Simulation summary

alpha-quartz SiO2, vacant Si site, charge state -1, total spin 1/2, approximate point group C1 by r2SCAN on HSE06 geometries (remark: this charge is never the stable one) => integrated spin density summed over all O sites 1.00 electrons, integrated spin density summed over all Si sites 0.00 electrons
cubic Y2O3 in Ia-3, vacancy of Y, charge +1, spin 1, on the Y site with 6 O at a mean 2.28 Å, about C1 symmetry by DD-PBE0 on HSE06 geometries (remark: the state is in doubt) => integrated spin density summed over all O sites 2.02 electrons, integrated spin density summed over all Y sites -0.02 electrons